1. tetragonal SnInCu<sub>2</sub>Pd<sub>2</sub> in I4mm, No. 107, +1.6% biaxial strain in the (110) plane, other dimensions held: PET-OMAD-S (machine-learned potential) (remark: without LO-TO splitting) highest zone-center phonon 198 cm-1
2. rhombohedral ordered In<sub>0.5</sub>Ga<sub>0.5</sub>P<sub>0.5</sub>As<sub>0.5</sub> in R3m, No. 160, -4.5% biaxial strain in the (0001) plane: LDA (remark: without LO-TO splitting) highest zone-center phonon 381 cm-1
3. RbMg4Sb3 in P4/mmm, at 4 GPa: HSE06 (remark: without LO-TO splitting) highest zone-center phonon 300 cm-1
4. orthorhombic oxygen in Cmcm, No. 63, at 6 GPa: rVV10 (remark: without LO-TO splitting) highest zone-center phonon 1509 cm-1
5. PSeCl in P3m1, on the lattice of AsSeCl: HSE06+D3 (remark: without LO-TO splitting) highest zone-center phonon 375 cm-1
6. HfInSe2 in R-3m: PBEsol (remark: without LO-TO splitting) highest zone-center phonon 236 cm-1
7. HgAl2 in Fm-3m: SOGGA (remark: without LO-TO splitting) highest zone-center phonon 232 cm-1
8. Zr2TiSe3Te3 in P3m1: LDA (remark: without LO-TO splitting) highest zone-center phonon 272 cm-1